Calculated properties

DFT-PBEsol predicts that HfTi$_{2}$V$_{2}$N$_{5}$ in Immm (shear strain of +3% between the [100] and [001] directions) has an average nearest-neighbour interatomic distance of 2.054 angstrom, a minimum distance from N to its nearest neighbors of 2.026 angstrom and a longest N bond length in the first coordination shell of 2.241 angstrom.
SevenNet-l3i5 (machine-learned potential) gives HfZr3O8 in Amm2 a mean atomic volume of 11.6 Å3/atom.
Experimentally, CuAlO2 (P63/mmc) has a = 2.863, c = 11.314 Å (delafossite, 2H). Experimentally, CuAlO2 (rhombohedral, R-3m) has a density of 5.104 g/cm³ (X-ray). DFT-PBEsol predicts that 2H-CuAlO$_{2}$ has a crystal density of 5.135 g/cm^3, an average nearest-neighbour interatomic distance of 1.865 angstrom, a lattice parameter along the a axis of 2.850 angstrom, a c of 11.27 angstrom and a mean distance between the aluminum site and the 6 closest atoms of 1.908 angstrom.
DFT-PBEsol gives Zr2N2O in C2/m an enthalpy of formation of -2.24 eV atom⁻¹.
r2SCAN+rVV10 predicts that chalcopyrite AgInS$_{2}$ in I$\bar{4}$2d ((110) biaxial strain, ε = -1%) has a m$_{e}$* of 0.13 m₀.
DFT (r2SCAN) gives Ta2N2PCl in Pc a density of states within about 0.4 eV of the Fermi energy of 0.255 states/eV per atom.
HSE06@PBE predicts that H2HgGeO4 in Pmc21 has a calculated electronic band gap of 1.92 eV.
DFT-PBEsol gives anatase TiO$_{2}$ (-2% uniaxial strain parallel to [110]) a strain averaged over the two transverse directions of 0.878 %.